Computed values

compound; space group; case; method; result; experiment
trigonal LiAlGeSi6As2; P3m1; -; HSE06; computed band gap 0.38 eV; -
monoclinic Nb4CN2; C2/m; -; r2SCAN; "density 8.04 g/cm³; energy above competing phases 129 meV/atom; cohesive energy 7.03 eV/atom; states at Fermi level 0.42 per eV per atom"; -
Ta2W3Si10; C2/m; (31-3) surface; r2SCAN; surface energy 2.35 J/m²; -
orthorhombic Mo2O5; Pmmn; -; r2SCAN+U; "shear modulus 46 GPa; Young's modulus 122 GPa"; -
orthorhombic NbMo2Al; Cmmm; -; r2SCAN; bulk modulus 207 GPa; -
tetragonal ordered Mg0.5Zn0.5GeAs2; I-4; -; r2SCAN+rVV10; computed band gap 0.82 eV; -
trigonal CuBe2AlO4; P-3m1; -; r2SCAN+U; volume 8.3 Å³ per atom; -
Bi8Te; Pnma; no spin; r2SCAN+rVV10; formation energy -0.03 eV per atom; -
monoclinic Si13As9; P2/m; temperature: 300; r2SCAN; "share of the heat-carrying phonons' scattering that is by four-phonon collisions at 300 K by the Boltzmann equation in r2SCAN 8.2 %; free path beyond which half of the heat is carried at 300 K by the Boltzmann equation in r2SCAN 228.7 nm"; -
MgSnTe2; P63mc; -; r2SCAN+rVV10; bulk modulus 48 GPa; -
Lu3HfCu4Sn4; P-43m; -; phonons alone in r2SCAN, at 300 K; mean free path of electrons at 300 K in r2SCAN 15.6 nm; -
orthorhombic SrWO2N; Pmma; -; r2SCAN; "width of the clear window above the lowest plasmon 1.50 eV; width of the hyperbolic range of photon energy 0.48 eV; chroma C* 34; lightness L* 64; redness a* 20; yellowness b* 28"; -
hexagonal Re2C(10-12) surface; P63/mmc; -; r2SCAN; surface energy 3.99 J/m²; -
YRe2SiC; Cmcm; (110) surface; r2SCAN; surface energy 2.23 J/m²; -
Zr5O2; C2/c; -; anisotropic Eliashberg theory in r2SCAN; superconducting temperature by anisotropic Eliashberg theory in r2SCAN 0.0 K; -
orthorhombic TiO2; Pmmn; -; r2SCAN; bulk modulus 70 GPa; TiO2 (rutile, P42/mnm): bulk modulus = 211.5 GPa (adiabatic)